tetragonal Ti₂TaNbN₄ in I4/mmm by DFT-r2SCAN -> unit-cell edge length a 4.332 Å, lattice parameter c 8.637 Å, D_calc 8.720 g/cm^3, average nearest-neighbor distance 2.152 Å, minimum nearest-neighbour distance 2.137 Å
monoclinic HfZr₂TiS₂O₆ in C2 by DFT-HSE06 -> theoretical Eg 2.36 eV
CaRuNiSi2 in I-4m2, Zr substituting for Ca, 1 in 5 by DFT-PBEsol -> ΔE_sub -0.28 eV
tetragonal HfNi₂Si₂ in I4/mmm, Sb_Hf, 1 out of 5 by r²SCAN+rVV10+SOC (remark: doubtful: it includes the strain energy of another functional's geometry) -> ΔE_sub 4.80 eV
tetragonal VTiTaO₆ in P4₂nm, neutral antisite vanadium on the Ti sublattice, 36 atoms per supercell by SCAN+rVV10 -> net spin magnetic moment per cell 9 μ_B, largest local magnetic moment (spin contribution) 1.747 μ_B
tetragonal Pd₇Au₆Sn₃ in P4/mmm, Cᵢ⁰, 32 atoms per supercell by DFT-r2SCAN -> electronic DOS in a window of about ±0.4 eV centered on the Fermi energy 0.342 states/eV per atom
YAlGe in I4/mmm, Ga substituting for Al, 1 in 10 by r²SCAN+rVV10 -> ΔE_sub 0.14 eV
fcc thulium, (001) surface plane, 7.5-Å-thick slab by DFT-PBEsol -> electronic DOS in a window of about ±0.2 eV centered on the Fermi energy 9.637 states/eV per atom, spin polarization around the Fermi energy -93.51 %, largest local magnetic moment (spin contribution) 1.118 μ_B